DFT results

Sr$_{3}$In$_{2}$P$_{4}$ (space group Pnnm); r2SCAN meta-GGA; volume per atom: 27.1 Å³/atom
CuNi3O6 (space group P-1), (11-2) surface; r2SCAN meta-GGA; specific surface energy: 1.08 J/m²
ZnPt7(SO4)8 (space group P-1), (120) surface; r2SCAN meta-GGA (remark: perhaps lowered by a distortion); specific surface energy: 0.71 J/m²
GeMoO$_{2}$ (space group R$\bar{3}$m); r2SCAN meta-GGA; net magnetization: 0.00 μB per atom
LiMnBO$_{3}$ (space group P$\bar{6}$); r2SCAN+U; calculated energy gap: 3.21 eV
YTa$_{3}$O$_{9}$ (space group P2$_{1}$/m); DFT-LDA; shear modulus G: 92 GPa; tensile modulus: 231 GPa
ZrSb (space group Fm$\bar{3}$m); r2SCAN meta-GGA; net magnetization: 0.00 μB per atom
KCaPt$_{6}$B$_{2}$ (space group P6/mmm), (10$\bar{1}$2) slab; r2SCAN+rVV10; workfunction: 3.14 eV
Cu$_{2}$In$_{2}$TeS$_{3}$ (space group C2); r2SCAN meta-GGA; volumetric mass density: 5.18 g/cm3; energy relative to the most stable decomposition products: 29 meV/atom; atomisation energy per atom: 3.51 eV atom⁻¹
γ-Y2Si2O7 (space group P21/c); r2SCAN meta-GGA; r2SCAN electronic dielectric constant: 3.09
CuMgInTe$_{3}$ (space group C222); r2SCAN+rVV10; shear modulus G: 18 GPa; tensile modulus: 47 GPa
La$_{7}$Ru$_{3}$ (space group Pnma); r2SCAN+rVV10; E$_{form}$: -0.27 eV atom⁻¹
Be2GeSiP4 (space group I-4), (110) surface; r2SCAN+rVV10; specific surface energy: 1.32 J/m²
La$_{3}$PdCu$_{5}$ (space group P$\bar{6}$2m); r2SCAN meta-GGA; bulk modulus K: 74 GPa
CaHf$_{7}$O$_{15}$ (space group P1); HSE06 hybrid DFT; calculated direct gap E$_{g}$^dir: 5.86 eV
K$_{2}$Ti$_{4}$O$_{9}$ (space group C2/m), neutral V$_{O}$; r2SCAN meta-GGA; net magnetic moment of the vacancy supercell relative to the pristine supercell: 2 μ_B